Calculated properties

PBE0-D3(BJ)/SMD//B3LYP-D4 run on aqueous HF etching of the Ge-O bond in a Ge(GeH3)(OH)2-OGeH3 cluster modelling native germanium oxide, 1 M etchant, 3 more waters treated explicitly, associative channel (remark: this method missed its lab check; in ωB97M-V/SMD it lies below a neighboring minimum, so is no barrier from that side) finished: relative Gibbs energy of TS2 (2 H transfers, 25 °C, separated reactants = 0) = 47.5 kJ/mol, TS3 free energy referenced to the free reactants (H transfer, 25 °C) = 46.0 kJ/mol
ωB97M-V/SMD//B3LYP-D4 run on aqueous oxidation of the Si-H bond of Si(SiH3)(CH3)(OH)-H (a cluster model of silicon with carbon) by peracetic acid, 3 more waters included explicitly, 1 mol dm⁻³ etchant, oxidation proceeds stepwise (remark: this method missed its lab check; in ωB97M-V/SMD it lies below a neighboring minimum, so is no barrier from that side) finished: relative Gibbs energy of TS2 (2 H transfers, 25 °C, separated reactants = 0) = 80.4 kJ/mol
ωB97M-V/C-PCM//B3LYP-D4 run on Zn–Te bond cleavage in Zn(OH)(H2O)2-TeH (a cluster model of ZnTe) by HF in aqueous solution, 3 added explicit waters, c(etchant) = 1 mol/L, via initial addition of the new group to the metal (remark: this method missed its lab check; a structure keeps a stray imaginary mode; includes the metal's uptake of water; the metal may hold too few waters) finished: ΔG(isolated reactants → transition state 2) for cleavage of the Zn–Te bond at 25 °C = 4.6 kJ/mol
ωB97M-V/SMD//B3LYP-D4 run on Mo–O bond cleavage in MoO2(OH)-OMoO2OH (a cluster model of MoO3) by HBr in aqueous solution, 3 additional explicit water molecules, 1 M preassociated etchant, incoming ligand binds to the metal first (remark: this method missed its lab check; the vibrations don't confirm a saddle; includes the metal's uptake of water; the metal may hold too few waters; forms with a further bridge, which can be much lower, were left out) finished: ΔG(isolated reactants → transition state 2) for cleavage of the Mo–O bond at 25 °C = 35.3 kJ/mol
DLPNO-CCSD(T)/CBS//B3LYP-D4 plus ωB97M-V/SMD solvation run on the aqueous cleavage of the Si-O bond of Si(OH)2F-OH by F⁻ with NH4⁺, 3 further explicit waters, etchant at 1 mol/L, its parts already together, associative path (remark: this method missed its lab check; in ωB97M-V/SMD it lies below a neighboring minimum, so is no barrier from that side) finished: relative Gibbs energy of TS2 (2 H transfers, 25 °C, separated reactants = 0) = 44.8 kJ/mol
PBE0-D3(BJ)/SMD//B3LYP-D4 run on cleavage of the Si-N bond in SiF3-NHSiH3 (a Si3N4 model cluster) by aqueous F⁻, 1 M etchant, 2 more waters treated explicitly, associative channel (remark: this method missed its lab check; in ωB97M-V/SMD it lies below a neighboring minimum, so is no barrier from that side) finished: G_rel(TS2) at 25 °C (Si–O bond making, isolated reactants = 0) = 0.1 kJ/mol
LC-ωPBE-D3(BJ)/SMD//B3LYP-D4 run on aqueous cleavage of the Ga-O bond of Ga(OH)2(H2O)-OZn(OH)(H2O)2 (a cluster model of an oxide of In, Ga, Zn or Sn, such as IGZO or ITO) by oxalic acid, 3 added explicit waters, c(etchant) = 1 mol/L, via initial addition of the new group to the metal (remark: this method missed its lab check; no saddle was found, so a constrained structure stands in for it; in ωB97M-V/SMD it lies below a neighboring minimum, so is no barrier from that side; includes the metal's uptake of water; the metal may hold too few waters; forms with a further bridge, which can be much lower, were left out) finished: G_rel(TS2) at 25 °C (Ga–O bond making, isolated reactants = 0) = -52.9 kJ/mol
ωB97M-V/SMD//B3LYP-D4 run on aqueous cleavage of the In-O bond of In(OH)2(H2O)-OGa(OH)2(H2O) (a cluster model of an oxide of In, Ga, Zn or Sn, such as IGZO or ITO) by HF with H3O⁺, 3 additional explicit water molecules, 1 M preassociated etchant, incoming ligand binds to the metal first (remark: this method missed its lab check; includes the metal's uptake of water; the metal may hold too few waters; forms with a further bridge, which can be much lower, were left out) finished: ΔG(isolated reactants → transition state 2) for cleavage of the In–O bond at 25 °C = -85.3 kJ/mol